Formula, Symmetry, System, Method, Ionization potential (IP) [eV]
(1 1 0) Hg2SnSe4 surface, I-4, "terminated by half a layer of Se, with Hg beneath, from the bulk band edges", hybrid DFT (HSE06), 5.97
(1 0 0) Ba2MgAs2 surface, Cmc2_1, "Ba2MgAs2-terminated, with Ba2MgAs2 beneath, from the bulk band edges", r2SCAN+rVV10, 3.60